Simulation summary

compound  space group  system  method  remark  result
CH3CCH(a) → CH2CCH(a) + H(a) on Al3Sc(111)-Al/Sc  -  -  harmonic transition-state theory on RPBE//rev-vdW-DF2  -  log10(k1/s⁻¹), forward step, T = 200 °C 1.1; log10(k1/s⁻¹), forward step, T = 300 °C 3.1; log10(k1/s⁻¹), forward step, T = 400 °C 4.5; lg(k_rev/s⁻¹) at 300 °C, site-normalised, unit coverages 7.1; log10 of the reaction probability per gas-surface collision at 300 °C -2.0
fluorinated silicate glass (SiOF) containing 7 at.% F (Si36F8O68 cell)  -  reaction Si-F + H2 → Si-H + HF of one molecule with one Si-F bond, one bond (1.58 Å) selected as representative, nearest neighbors of the attacked Si: F 1.58 Å, O 1.60 Å, O 1.61 Å, O 1.61 Å, leaving F bonded to 1 Si  rev-vdW-DF2 on r²SCAN+rVV10 geometries  barely checked against measurements; the glass is a bond-switching model; probably about 0.2 eV too low, to judge by coupled cluster on molecules  saddle-point energy (isolated molecule + pristine glass taken as zero) 2.46 eV; E_act with respect to the molecule's most favorable state next to the bond 2.57 eV
Co at the coincidence interface of Mo(110) with O-terminated α-quartz SiO2(0001)  -  one solute atom per 1.19 nm², matched at 17:6 surface cells, rotated by 4.7°, SiO2 strained by -0.9% and -4.3%  RPBE  not checked against measurements; an idealized interface, with no sites tried inside the SiO2; the partner has distorted  lowest segregation energy, referenced to a substitutional site in bulk Mo (negative values favour segregation) -0.86 eV
Ru(CH3C(O)CC(CH3)O)(acac)(CO)2 adsorbed on Al-terminated RuAl(100)  -  acac: acetylacetonate  rev-vdW-DF2  a bond is so stretched that an adsorbate may be little more than its pieces  minimum adsorbate–surface Ru–Al distance 2.51 Å; minimum adsorbate–surface O–Al distance 1.83 Å; minimum adsorbate–surface C–Al distance 2.12 Å; longest carbon-carbon bond length in the adsorbate 1.50 Å; d_max(C-O) within the adsorbate 1.37 Å; Ru–O bond length in the adsorbate 2.19 Å
amorphous Al2O3 film surface with an areal OH density of 7.2/nm²  -  reaction [CH3O3S]* + Mo(CO)6 → [CH3O3S]Mo(CO)5* + CO at a full inhibitor layer of methanesulfonic acid (bound by MeSO3H + OH* → CH3SO3* + H2O; 3.6 per nm²), A = 1.11 nm², P = 10 Pa  transition-state theory on r²SCAN+rVV10  not checked against measurements; one patch of a glass that a learned potential made; the slab has a lower form; with estimated vibrations  log10 of the desorption rate constant of the gaseous product in s⁻¹ at 250 °C 12.9; log10 of the reaction probability per impingement at T = 250 °C -12.8
isolated system of two neutral thallium atoms  -  lowest state found, E(AB) − E(A) − E(B)  scalar-relativistic CCSD(T)  not checked against measurements; lacks spin-orbit coupling, which matters here  pair potential V(r) at r = 2 Å 5.137 eV; pair potential V(r) at r = 2.2 Å 1.501 eV; pair potential V(r) at r = 2.4 Å -0.064 eV; pair potential V(r) at r = 2.6 Å -0.683 eV
aqueous conversion of [In(C2O4)2(H2O)2]⁻ (distorted octahedral, singlet, ligand bound by 4 carboxyl O) to [In(C2O4)2(H2O)3]⁻ (pentagonal bipyramidal, singlet, ligand bound by 4 carboxyl O)  -  balanced by liquid water; ligand, in any protonation state: oxalate  LC-ωPBE-D3(BJ)/SMD//B3LYP-D4 with no outer waters  not checked against measurements  standard Gibbs free energy change at 25 °C 19.6 kJ mol⁻¹
one Cu atom on free-standing monolayer h-BN with a six-atom hole (one ring) whose 6 rim atoms each carry one H  -  -  RPBE on r²SCAN+rVV10 geometries  not checked against measurements  through-plane migration barrier across the sheet from the landing site 0.57 eV
α-cristobalite SiO2(101) with 4.9 single silanols per nm²  -  etch step (*NH)2(*O)SiF + HF(g) + HF(g) → (*NH)(*O)SiF2···*NH2 + HF(g) (HF adding across the Si-N back bond, with a second HF as the proton's relay; NH in place of two of the site's O neighbours), 1.63 nm² cell  r²SCAN+rVV10  this method missed its lab check on barriers; a better way to the gas may need less; a higher saddle may lie on the way; the saddle covers only a later part of the step  Ea,overall (largest rise from any state to a later one, incl. desorption) 0.75 eV
SiSiSi adsorbed on Ru(0001)  -  -  rev-vdW-DF2  an adsorbate's atoms are at most weakly bonded to each other; some starts fell apart, so it may be short-lived  q_Bader(ads) 1.08 e; ΔΦ upon adsorption (1 adsorbate per 1.02 nm²) -0.10 eV; top harmonic vibrational frequency of the adsorbed species 303 cm-1
ditungsten nitride  #141  Al interstitial migration  DFT-r2SCAN  -  Bader charge on Al at the saddle point 2.06 e; magnetic moment of Al at the transition state 0.0 μ_B; transition-state relaxation volume 20.7 Å³; d_min(Al-N) at the TS 1.99 Å; d_min(Al-W) at the TS 2.23 Å
decomposition of *RhCl(CO)2 to *RhCl(CO) and *CO on CH3-modified Rh(111) (CH3 coverage 6.0 nm⁻²)  -  simulation cell of 1.01 nm² in the surface plane  RPBE//rev-vdW-DF2  the barrier may be too high, as the path starts above the reactants' lowest state; the layer rearranges into a higher form than its reference, and a lower one may exist; the search may have missed a lower arrangement of the layer  Ea from the adsorbed reactant 0.59 eV; ETS relative to the gas-phase reactant -0.41 eV; ΔΔE_TS (covered − clean, each vs. gas phase) 1.25 eV